According to LAK ΔSCF on r2SCAN geometries, an In atom (with a share of the trapped electrons; neighbours O at 2.21, 2.24 and 2.26 Å; nearest metal Zn at 2.76 Å; 3.15 Å from the defect) at interstitial H (charge -1; as a hydroxyl; nearest metals In at 2.6 Å, Zn at 2.7 Å, In at 2.7 Å, Ga at 3.0 Å and Ga at 3.1 Å) in a-InGaZnO4 (low density, 4.75 g/cc) (remark: not checked against measurements; a learned potential made the glass; metals trap two of the electrons, and in HSE06 such forms are almost never as stable as charge +1; without the cell's charged background, about 0.2 eV higher per unit of positive charge) has an In 3d core-level binding energy shift relative to the In average in the defect-free film of 0.08 eV.

According to HSE06 ΔSCF on r2SCAN geometries, an In atom (with a share of the trapped electrons; neighbours O at 2.04, 2.18 and 2.19 Å; nearest metal Zn at 2.56 Å; 1.87 Å from the defect) at an O vacancy (charge 0; the missing O was bonded to 2 In and 2 Zn; nearest metals Zn at 1.8 Å, In at 1.9 Å, Zn at 2.2 Å, In at 2.5 Å and In at 2.9 Å) in amorphous In-Ga-Zn oxide (In:Ga:Zn = 2:1:2) (remark: not checked against measurements; a learned potential made the glass; it may ionize in a larger cell) has an In 3d core-level binding energy shift relative to the In average in the defect-free film of -0.78 eV.